amorphous InGaZnO4 with 6.9 OH per nm², N atom (in C7H11NZr; bonded to 2 C and Zr, and to Ga of the surface) of the adsorbed product of the step O-H* + O-Zr(C5H5)(NMe2)2* → (O)2Zr(C5H5)(NMe2)* + HNMe2 (earlier: ZrCp(NMe2)3 binds at O-H and loses NMe2 as HNMe2), coverage 0.86 per nm² | PBEsol ΔSCF on r²SCAN+rVV10 geometries (remark: its lab check passed, but had no case like this; one small patch, and a learned potential made the glass; the surface is metastable, as it has a lower form; the product may have lower forms) | N 1s binding energy (referenced to the vacuum level of the adsorbate-free surface, calibrated to one measured line): 404.06 eV
amorphous In-Ga-Zn oxide (In:Ga:Zn = 2:1:3), O atom (bonded to 2 In and 1 Ga; to 2 In, 1 Ga and 1 Zn without the defect; 2.74 Å from the defect) at an O vacancy (charge 0; the missing O was bonded to 1 Ga and 2 Zn; nearest metals Ga at 1.4 Å, Zn at 1.5 Å, Zn at 2.1 Å, Zn at 3.1 Å and In at 3.5 Å) | LAK on r²SCAN geometries (remark: such values missed their lab check; a learned potential made the glass) | electric quadrupole coupling constant C_Q of the O-17 nucleus: 4.12 MHz
cubic CZr (Fm3̄m, no. 225), O interstitial (Oᵢ), O takes a site of C and pushes that atom out, under 1 bar of O2, if no compound forms | PBEsol on rescaled r²SCAN geometries (remark: not checked against measurements; beyond the dilute limit, so only a formal value) | common logarithm of the equilibrium O-to-host atom ratio in solid solution at 100 °C: 10.8 | common logarithm of the equilibrium O-to-host atom ratio in solid solution at 400 °C: 4.5 | common logarithm of the equilibrium O-to-host atom ratio in solid solution at 800 °C: 1.7
first transition state in the aqueous cleavage of the Si-Si bond of SiH3-SiH3 (a cluster model of silicon) by HF, 2 further explicit waters, etchant at 1 mol/L, associative path; at this point: Si-F forms and 2 H transfers | B3LYP-D4/C-PCM | Si(central)–Si(leaving) bond length: 2.480 Å | imaginary frequency magnitude: 77 cm⁻¹ | r(Si–F, forming): 1.796 Å | angle of the bond being formed to the leaving-group bond: 174 °
HCl on Ni-terminated δ-Ni₂Si(100) (b < a < c setting) with 15.3 Si nm⁻² preadsorbed, 1.05 nm² cell | RPBE//rev-vdW-DF2 (remark: the same calculation in rev-vdW-DF2 missed its lab check on clean surfaces; an adsorbed state may be short-lived; it binds differently on the clean surface) | adsorption energy difference from the bare surface (positive if weaker): 0.13 eV
cubic ordered AlSb₀.₁₂₅As₀.₈₇₅ (F4̄3m, no. 216), Ru-for-Al substitution (RuAl), an ordered alloy, on the 16e site with 3 As + 1 Sb neighbours at a mean 2.49 Å | DD-RSH-CAM | most positive thermodynamically stable charge state: 1 e | lowest stable net charge: -1 e
amorphous phase of TiSi₂O₆, one HCl molecule | transition-state theory on r²SCAN+rVV10 (remark: not checked against measurements; a learned potential made the glass; for the intact gas, which may also react with the glass; uncertain by an order of magnitude or more; a real film may be far more permeable; in some cells counted from a lower form of the glass) | base-10 logarithm of the dilute-gas permeability P in mol/(m s Pa) at 200 °C, median across 5 cells: -30.7 | base-10 logarithm of the dilute-gas permeability P in mol/(m s Pa) at 400 °C, median across 5 cells: -26.1 | base-10 logarithm of the dilute-gas permeability P in mol/(m s Pa) at 900 °C, median across 5 cells: -21.4
V_O–H pair near the SiO₂/GaN heterointerface on the polar faces, 1.4 Å into the amorphous SiO2 from interface 2, the N face, (000-1), of GaN against SiO2 | HSE06 (remark: one site in one model; this method missed its lab check) | isotropic Si-29 hyperfine coupling constant of the atom with the largest spin density, charge state 0: -678.5 MHz